Calculated properties

With ωB97M-V//r2SCAN+rVV10 with a CCSD(T) cluster correction, we obtain for the reaction Ge2H6(g) + H* → GeH3* + GeH4(g) (exchange with a surface group; the two bonds swap partners) at a surface Si atom on Si(001)-(2×1):H at an in-plane strain of −3.0% (2.22 nm² simulation cell) (remark: not checked against measurements) an adsorption energy before reaction, E(adsorbed) − E(separated) of -0.42 eV, an energy of reaction between isolated reactants and isolated products of -0.18 eV, a reaction energy from separated reactants to adsorbed products, before desorption of -0.40 eV and an energy required to desorb the gaseous product of 0.22 eV.